Calculated properties

Calculations on Sn(NMe2)4 adsorbed on amorphous Si3N4 with 4.3 NH2 and 4.3 NH per nm² (adsorbed without dissociation, 0.86/nm²) with r2SCAN+rVV10 (remark: partly dissociated, with a bond stretched by over 18%; one small patch, and a learned potential made the glass; the surface is metastable, as it has a lower form; a bond of the surface opens) yield a shortest bond from adsorbate Sn to surface N of 2.25 Å, a shortest bond from adsorbate N to surface Si of 1.83 Å, a minimum H-bond length, surface N-H···N (H···acceptor distance) of 2.37 Å, a largest change in Sn-N bond length on adsorption of 0.367 Å, a largest change in C-N bond length on adsorption of 0.029 Å and a largest change in C-H bond length on adsorption of -0.013 Å.